DFT results

According to r2SCAN meta-GGA, a neutral O vacancy defect (Vac_O) in Ba2CaFeO6 in Fm-3m (30-atom host supercell) has an average DOS within approximately ±0.4 eV of the Fermi level of 0.320 states/eV per atom, a spin polarization near E_F of -61.65 %, a total spin moment m_s of the cell of 10 Bohr magnetons and a maximum spin magnetic moment on a single atom of 2.446 Bohr magnetons.

According to HSE06 hybrid DFT, N at the O position (N_O) (next to 2 Zr) in Ba3Zr2TaO9 in P-3m1 (1/18 substitution) has an average DOS within approximately ±0.4 eV of the Fermi level of 0.139 states/eV per atom.

At the SG4 level, Ga at the Zn position (Ga_Zn) in Ti3WZn2 in P4/mmm (1/8 substitution) shows an average DOS within approximately ±0.4 eV of the Fermi level of 0.850 states/eV per atom.

At the r2SCAN meta-GGA level, Ti at the In position (Ti_In) in Ni3Sn-type Ni3In (1/6 substitution) shows an average DOS within approximately ±0.4 eV of the Fermi level of 0.848 states/eV per atom, a spin polarization near E_F of -35.25 %, a total spin moment m_s of the cell of 3.381 Bohr magnetons and a maximum spin magnetic moment on a single atom of 0.236 Bohr magnetons.

At the mBEEF level, Mg at the Ti position (Mg_Ti) in B11 TiAg (1/16 substitution) shows an average DOS within approximately ±0.4 eV of the Fermi level of 0.545 states/eV per atom.

According to DFT (PBEsol), Sc at the Y position (Sc_Y) in Y2Rh2In in C2/m (1/12 substitution) (remark: doubtful: it relaxed to a cell whose proportions differ from the given one's by over 8%) has an average DOS within approximately ±0.4 eV of the Fermi level of 0.644 states/eV per atom.

At the DFT (PBEsol) level, Zr at the Ca position (Zr_Ca) in CaYAuSn in F-43m (25% Zr substitution) shows an average DOS within approximately ±0.4 eV of the Fermi level of 0.595 states/eV per atom.

At the r2SCAN+SOC level, a neutral Se vacancy defect (Vac_Se) in In2Se in P6_3/mmc (24-atom host supercell) shows an average DOS within approximately ±0.4 eV of the Fermi level of 0.321 states/eV per atom.

According to r2SCAN meta-GGA, Ni3Cu3Al2 in P3m1 has an average DOS within approximately ±0.4 eV of the Fermi level of 0.923 states/eV per atom and a maximum spin magnetic moment on a single atom of 0.000 Bohr magnetons.

At the SCAN level, Pd substituting for V in B2 VRu in Pm-3m (25% Pd) shows an average DOS within approximately ±0.4 eV of the Fermi level of 0.858 states/eV per atom.

At the r2SCAN meta-GGA level, Ga at the Pt position (Ga_Pt) (site 1 of 3) in Pt5Ni4Cu in P4/mmm (20% Ga substitution) shows an average DOS within approximately ±0.4 eV of the Fermi level of 0.801 states/eV per atom, a spin polarization near E_F of -37.16 %, a total spin moment m_s of the cell of 3.335 Bohr magnetons and a maximum spin magnetic moment on a single atom of 0.997 Bohr magnetons.

At the HSE06 hybrid DFT level, Tl at the Al position (Tl_Al) in SrRhAl4Si2 in P4/mmm (1/16 substitution) shows an average DOS within approximately ±0.4 eV of the Fermi level of 0.187 states/eV per atom.